Simulation summary

At the HSE06+D3(BJ) level, SiS2F5 (space group C2/m) (remark: doubtful: it includes the strain energy of another functional's geometry) shows an enthalpy of formation of -2.14 eV atom⁻¹.

According to r2SCAN, AlIn3P4 (space group #8) has an enthalpy of formation of -0.44 eV atom⁻¹.

At the LDA level, TaPdNi2Ge2 (space group #99) (remark: doubtful: it includes the strain energy of another functional's geometry) shows an enthalpy of formation of -0.37 eV atom⁻¹.

According to PBEsol, LuCoBN (space group #129) has an enthalpy of formation of -1.20 eV atom⁻¹.

At the HSE06 level, Ba2CaSrNb2O9 (space group P-3m1) shows an enthalpy of formation of -2.93 eV atom⁻¹.

According to LDA+SOC, FrNa2AsS4 (space group #121) (remark: doubtful: it includes the strain energy of another functional's geometry) has an enthalpy of formation of -0.84 eV atom⁻¹.

At the optB88-vdW level, MgYRh4 (space group #216) (remark: doubtful: it includes the strain energy of another functional's geometry) shows an enthalpy of formation of -0.57 eV atom⁻¹.

At the r2SCAN level, Ca2MgS3 (space group #164) shows an enthalpy of formation of -2.17 eV atom⁻¹.

According to r2SCAN+rVV10, Sr2PbSnO6 (space group #14) has an enthalpy of formation of -2.28 eV atom⁻¹.

According to LDA+SOC, Mg2CdHgSSe3 (space group #38) (remark: doubtful: it includes the strain energy of another functional's geometry) has an enthalpy of formation of -0.83 eV atom⁻¹.

According to r2SCAN+rVV10, NaScPb2O6 (space group #146) has an enthalpy of formation of -1.87 eV atom⁻¹.

At the r2SCAN level, NiCu2Zn (space group #123) shows an enthalpy of formation of -0.12 eV atom⁻¹.

According to PBEsol, InGa2As3 (space group #44) has an enthalpy of formation of -0.26 eV atom⁻¹.

According to optB88-vdW, Zr3Nb3N4 (space group #155) has an enthalpy of formation of -1.36 eV atom⁻¹.

According to PBEsol+D3(BJ), MgCd3Zn3Se7 (space group #160) (remark: doubtful: it includes the strain energy of another functional's geometry) has an enthalpy of formation of -0.53 eV atom⁻¹.

According to PET-MAD-S 1.6 (machine-learned potential), Hf2ZnN (space group #166) has an enthalpy of formation of -1.06 eV atom⁻¹.

At the PBEsol level, SrAgZnAl2 (space group #44) shows an enthalpy of formation of -0.24 eV atom⁻¹.

According to mBEEF, Pb2BeS3 (space group #71) (remark: doubtful: it includes the strain energy of another functional's geometry) has an enthalpy of formation of -0.37 eV atom⁻¹.

At the r2SCAN+D4 level, CdHgZn2Te4 (space group #8) (remark: doubtful: it includes the strain energy of another functional's geometry) shows an enthalpy of formation of -0.43 eV atom⁻¹.

According to optB86b-vdW, FeCu2Sn4 (space group #139) (remark: doubtful: it includes the strain energy of another functional's geometry) has an enthalpy of formation of 0.17 eV atom⁻¹.

At the PBEsol+SOC level, LiB (space group #194) shows an enthalpy of formation of -0.13 eV atom⁻¹.

According to LDA, MoCo6Ga (space group #123) (remark: doubtful: it includes the strain energy of another functional's geometry) has an enthalpy of formation of -0.15 eV atom⁻¹.

At the r2SCAN level, SnPbTi2O6 (space group #107) shows an enthalpy of formation of -2.54 eV atom⁻¹.

According to r2SCAN+rVV10+SOC, C3ClN (space group #11) has an enthalpy of formation of 0.63 eV atom⁻¹.